Computed values

At the PBEsol0 level, copper cadmium gallium sulfide (CuCd2GaS4) (space group I-42m) (-1.5% uniaxial strain along [001], other dimensions held) shows a computed lowest direct band-gap energy E_dir of 2.532 eV.
According to DFT (r2SCAN), ScInAl2N4 (space group Cmmm) (at 1.5 GPa) has a computed lowest direct band-gap energy E_dir of 3.110 eV.
At the hybrid DFT (HSE06) level, BeAg2GeO4 (space group I-4) shows a computed lowest direct band-gap energy E_dir of 2.519 eV and an orientationally averaged effective hole mass (harmonic average) of 2.541 m0.
At the HISS level, C4H6Cl10Ge4 (space group P-1) (+1% uniaxial strain along [010]) shows a computed lowest direct band-gap energy E_dir of 6.012 eV.
According to hybrid DFT (HSE06), Cd6BeS3Te4 (space group R3m) (at 8 GPa) has a computed lowest direct band-gap energy E_dir of 1.004 eV.
According to LAK, YZnSbO (space group P4/nmm) has a computed lowest direct band-gap energy E_dir of 0.912 eV.
According to LAK, GeC (space group P3m1) (at 4 GPa) has a computed lowest direct band-gap energy E_dir of 4.227 eV.
At the TASK level, C10O10Mn2 (space group C2/c) (on the lattice of C10O10Tc2) shows a computed lowest direct band-gap energy E_dir of 3.269 eV.
At the hybrid DFT (HSE06) level, Sn4Hg2S3Te3 (space group Pm) (at 3 GPa) shows a computed lowest direct band-gap energy E_dir of 0.957 eV.
According to r2SCAN+D3(BJ), hafnium tin selenide (HfSn2Se6) (space group R-3) (+2% biaxial strain in the (0001) plane, other dimensions held) has a computed lowest direct band-gap energy E_dir of 0.600 eV.
According to hybrid DFT (HSE06), chromium indium oxide (CrInO4) (space group P-3m1) has a computed lowest direct band-gap energy E_dir of 3.300 eV and an orientationally averaged effective hole mass (harmonic average) of 4.514 m0.
According to hybrid DFT (HSE06), Sn4Pb4SeSTe6 (space group P-1) has a computed lowest direct band-gap energy E_dir of 0.569 eV.
According to DFT (r2SCAN), scandium aluminum nitride (Sc6AlN7) (space group I4/mmm) (at 6 GPa) has a computed lowest direct band-gap energy E_dir of 0.345 eV.
At the DFT (PBEsol) level, β-AgAlO2 (+1% biaxial strain in the (001) plane, other dimensions held) shows a computed lowest direct band-gap energy E_dir of 0.939 eV.
According to DFT (PBEsol), CaTe2O5 (space group C2/c) has a computed lowest direct band-gap energy E_dir of 3.251 eV.
According to hybrid DFT (HSE06), mercury selenide (HgSe) (space group P3221) (+2.4% uniaxial strain along [1-100], other dimensions held) has a computed lowest direct band-gap energy E_dir of 2.171 eV. In experiments on unstrained HgSe (F-43m), the band gap is 0.0 eV (zero-gap material).